Crystal & System & Theory & Remark & ¹⁷O QCC (C_Q) [MHz] & EFG tensor asymmetry \\
\hline
InGaZnO$_4$ with an amorphous structure & O atom (bonded to 1 Ga and 2 Zn; 3.77 Å from the defect) at an O vacancy (charge +2; the missing O was bonded to 2 In and 1 Zn; nearest metals In at 1.9 Å, In at 2.3 Å, Zn at 2.4 Å, Ga at 3.4 Å and Ga at 3.5 Å) & r2SCAN meta-GGA & such values missed their lab check; a learned potential made the glass; includes a lasting rearrangement of the glass & 4.74 & 0.06 \\